Calculated properties

Compound  Space group  Case  Functional  max. principal κ_L (300 K, BTE, r2SCAN) [W/m-K]  Mean κ_lat at 300 K with no phonon–isotope scattering (r2SCAN phonon BTE) [W/m-K]  Γ_4ph/Γ_total of heat-carrying phonons at 300 K (r2SCAN, BTE) [%]  Phonon MFP at 50% of cumulative κ_L at 300 K from the Boltzmann transport equation with r2SCAN [nm]  r2SCAN-BTE κ_l ∥ a at 300 K [W/m-K]  Lattice thermal conductivity along the b axis at 300 K (BTE, r2SCAN) [W/m-K]
ReTeS  F-43m, No. 216  temperature: 300  r2SCAN+rVV10  13.09  13.44  2.0  120.2  13.09  13.09